Computed values

SevenNet-0 (machine-learned potential) run on tetragonal Ni12CoFe3 (space group P4/mmm) finished: stiffness matrix element C44 = 82.85 GPa, Poisson's ratio from the Hill-averaged bulk and shear moduli = 0.353, aggregate compressional wave velocity V_P = 5.397 km s⁻¹, polycrystalline shear wave velocity = 2.570 km s⁻¹, elastic-constant Debye temperature T_D = 387.0 K
SevenNet-l3i5 (machine-learned potential) run on rhombohedral CaRb2Se2O8 (space group R-3m) finished: stiffness matrix element C44 = 15.78 GPa, Poisson's ratio from the Hill-averaged bulk and shear moduli = 0.299, aggregate compressional wave velocity V_P = 3.894 km s⁻¹, polycrystalline shear wave velocity = 2.085 km s⁻¹, elastic-constant Debye temperature T_D = 272.3 K
DFT-PBEsol run on rhombohedral InZnAsS (space group R3m) finished: stiffness matrix element C44 = 23.85 GPa, Poisson's ratio from the Hill-averaged bulk and shear moduli = 0.308, aggregate compressional wave velocity V_P = 4.405 km s⁻¹, polycrystalline shear wave velocity = 2.322 km s⁻¹, elastic-constant Debye temperature T_D = 268.1 K
MACE-MPA-0 (machine-learned potential) run on rhombohedral Al6NAs5 (space group R3) finished: stiffness matrix element C44 = 25.35 GPa, Poisson's ratio from the Hill-averaged bulk and shear moduli = 0.331, empirical-model Hv = 4.418 GPa, aggregate compressional wave velocity V_P = 5.603 km s⁻¹, polycrystalline shear wave velocity = 2.817 km s⁻¹, elastic-constant Debye temperature T_D = 342.7 K